FeIrO4 (space group #109)
functional: PBEsol
DOS near EF (about ±0.4 eV): 0.529 states/eV per atom
maximum atom-resolved spin moment: 1.064 μ_B

Hf6CoSe2 (space group #157), substitutional Br impurity at the Se site, 1 in 6
functional: HSE06
DOS near EF (about ±0.4 eV): 0.477 states/eV per atom

La2Zn6Ge3 (space group #189), substitutional Al impurity at the Zn site (7-fold site), 1 in 18
functional: PBEsol
DOS near EF (about ±0.4 eV): 0.221 states/eV per atom

PdNiAgIn2 (space group #156), substitutional Au impurity at the Pd site (next to 6 Ag, 2 In and 3 Ni), 1 in 6
functional: PBEsol
DOS near EF (about ±0.4 eV): 0.480 states/eV per atom

MgRuAs (space group #62)
functional: optB86b-vdW
DOS near EF (about ±0.4 eV): 0.450 states/eV per atom

A15 Ta3Sn, substitutional In impurity at the Ta site, 1 in 24
functional: SCAN+rVV10
DOS near EF (about ±0.4 eV): 0.749 states/eV per atom

YZr5N6 (space group C2/m), neutral H interstitial, 36-atom cell
functional: WC
DOS near EF (about ±0.4 eV): 0.300 states/eV per atom

Mo2Ni11PdZn2 (space group I4/mmm)
functional: r²SCAN
DOS near EF (about ±0.4 eV): 0.714 states/eV per atom
alloy formation enthalpy from the P4/mmm parent compounds MoPd6Zn and MoNi6Zn: 46.51 meV/atom

Hf3C2Si (space group #194)
functional: r²SCAN
DOS near EF (about ±0.4 eV): 0.260 states/eV per atom

Y6PdCu5 (space group Cmmm), Pt substituting for Cu (site 2 of 3), 1 in 15
functional: BEEF-vdW
DOS near EF (about ±0.4 eV): 0.722 states/eV per atom

Ta3CN2 (space group #187), substitutional H impurity at the N site (site 1 of 2), 1 in 16
functional: r²SCAN
DOS near EF (about ±0.4 eV): 0.316 states/eV per atom

Nb4Cr3 (space group #191)
functional: LDA
DOS near EF (about ±0.4 eV): 1.053 states/eV per atom

PdAl5 (space group I4/mcm), Cd substituting for Al (9-fold site), 1 in 40
functional: r²SCAN
DOS near EF (about ±0.4 eV): 0.263 states/eV per atom

HfTe2 (space group P-3m1), Ta substituting for Hf, under -2.4% of biaxial strain in the (0001) plane, 11.1% Ta
functional: optB88-vdW
DOS near EF (about ±0.4 eV): 0.329 states/eV per atom

Ta4Ir5Zn (space group P4/mmm), neutral Zn-on-Ta antisite (site 2 of 2), 40-atom cell
functional: r²SCAN
DOS near EF (about ±0.4 eV): 0.603 states/eV per atom

Ca2AgGa3Al4 (space group #115), neutral Ag-on-Ca antisite defect, 30-atom cell
functional: PBEsol
DOS near EF (about ±0.4 eV): 0.284 states/eV per atom